Computed values

| formula | case | method | remark | result |
|---|---|---|---|---|
| amorphous SiO2 surface with an OH density of 4.1 nm⁻² | reaction [C11H19O2]* + HfCp(NMe2)3 → NMe2* + [C11H19O2]Hf(C5H5)(NMe2)2 (HfCp(NMe2)3 = (cyclopentadienyl)tris(dimethylamido)hafnium) at a full inhibitor layer of 2,2,6,6-tetramethyl-3,5-heptanedione (enol) (bound by Hthd + OH* → C11H19O2* + H2O; 1.4 per nm²), 1.45 nm² cell, gas at 10 Pa | transition-state theory on ωB97M-V//r2SCAN+rVV10 | not checked against measurements; from a constrained structure, not a true saddle; one patch of a glass that a learned potential made; the reference layer relaxed to a lower form; the slab has a lower form; with estimated vibrations | log10 of the rate constant of the reaction from the adsorbed state in s⁻¹ (250 °C) -31.0 |
| amorphous Si3N4 surface with 4.3 NH2 nm⁻² and 4.3 NH nm⁻² | reaction RuO4 → RuO4* (in which the surface's Si-N bond parts) at a full inhibitor layer of benzotriazole (bound by benzotriazole + NH2* → C6H4N3* + NH3; 3.4 per nm²), less one molecule per cell,, 1.16 nm² cell, gas at 10 Pa | transition-state theory on HSE06-D3(BJ)//r2SCAN+rVV10 | not checked against measurements; from a constrained structure, not a true saddle; its edge-sharing tetrahedra may be unusually reactive; one patch of a glass that a learned potential made; the slab has a lower form; with estimated vibrations | log10 of the rate constant of the reaction from the adsorbed state in s⁻¹ (250 °C) -25.9 |
| amorphous HfO2 with 6.7 OH per nm² | reaction O-H* + HfCp2Me2 → O-Hf(C5H5)Me2* + CpH (HfCp2Me2 = bis(cyclopentadienyl)dimethylhafnium) at a full inhibitor layer of (dimethylamino)trimethylsilane (bound by SiMe3(NMe2) + H* → SiC3H9* + C2H7N; 2.5 per nm²), less one molecule per cell,, 1.19 nm² cell, gas at 10 Pa | transition-state theory on HSE06-D3(BJ)//r2SCAN+rVV10 | not checked against measurements; from a constrained structure, not a true saddle; one patch of a glass that a learned potential made; with estimated vibrations | log10 of the rate constant of the reaction from the adsorbed state in s⁻¹ (250 °C) -13.1 |
| bare (0001) face of ruthenium | reaction Ru(tmm)(CO)3 → Ru(tmm)(CO)2* + CO* (Ru(tmm)(CO)3 = tricarbonyl(trimethylenemethane)ruthenium) at a full inhibitor layer of bis(dimethylamino)dimethylsilane (bound by SiMe2(NMe2)2 → SiC6H17N2* + ½ H2; 1.9 per nm²), 1.57 nm² cell, gas at 10 Pa | transition-state theory on rev-vdW-DF2//r2SCAN+rVV10 | not checked against measurements; from a constrained structure, not a true saddle; the inhibitors move aside, over an unknown barrier; the top may be a constrained point on the way into the layer; with estimated vibrations | log10 of the rate constant of the reaction from the adsorbed state in s⁻¹ (250 °C) -2.2 |
| amorphous Al2O3 with 7.2 OH per nm² | reaction O-H* + MoF6 → O-MoF5* + HF at a full inhibitor layer of butylphosphonic acid (bound by BuPO3H2 + OH* → PC4H10O3* + H2O; 5.4 per nm²), less one molecule per cell,, 1.11 nm² cell, gas at 10 Pa | transition-state theory on optB88-vdW//r2SCAN+rVV10 | not checked against measurements; one patch of a glass that a learned potential made; the reference layer relaxed to a lower form; the slab has a lower form; with estimated vibrations | log10 of the rate constant of the reaction from the adsorbed state in s⁻¹ (400 °C) 2.0 |